{"formula": "N2O", "sg": "Pnma", "case": "at 6 GPa", "xc": "rev-vdW-DF2", "remark": "doubtful", "electron effective mass m* [m_0]": 1.92}
{"formula": "SrPbIn2Al2Te8", "sg": "P422", "xc": "HSE06 hybrid DFT", "electron effective mass m* [m_0]": 0.18}